Simulation summary

formula & system & theory & remark & result \\
\hline
H/Cu(111) at a coverage of 6.1 atoms/nm² & recoil ejection of Cu from the surface, out-of-plane outward kick to Cu, surface bonds 9 Cu-Cu and 2 Cu-H, 0.94 Å below the highest atom, 0.66 nm² cell, T 0 K & r2SCAN+rVV10 on r2SCAN geometries & the same calculation in r2SCAN missed its lab check on differences between elements' cohesive energies & unrelaxed removal energy of neutral Cu (all atoms fixed) 5.31 eV \\
monoclinic HfO₂(-111), initially bare, with 10.7 HCl per nm² added & recoil ejection of HCl from the surface, centre-of-mass kick of HCl away from the surface along its normal, not covalently bonded, Cl lying 2.95 Å below the highest atom, 1.31 nm² cell, 0 K & PBEsol on r2SCAN geometries & not checked against measurements & E_removal (neutral HCl to infinite separation, unrelaxed) 0.37 eV \\
rearranged form of amorphous Al2O3 with F, then modified (O replaced by 2 F: 0.9 per nm²) & recoil ejection of AlF2 from the surface, surface-normal impulse toward the vacuum on all of AlF₂, linked to the slab by 2 Al–O bonds, its Al located 1.32 Å below the uppermost atom, 1.11 nm² cell at 0 K & r2SCAN & not checked against measurements; a learned potential made the glass & E_removal (neutral AlF₂ to infinite separation, unrelaxed) 7.73 eV \\
hydroxylated α-cristobalite SiO₂(101) (4.9 OH/nm², as single silanols) with 4.9 HF/nm² added & recoil ejection of F from the surface, kick along the outward normal to the F atom, which has no covalent bonds to the surface and lies 1.97 Å below the highest atom, 1.63 nm² cell at 0 K & r2SCAN+rVV10 on r2SCAN geometries & not checked against measurements; it's an ion on the surface but leaves neutral, so this includes moving an electron & unrelaxed removal energy of neutral F (all atoms fixed) 6.99 eV \\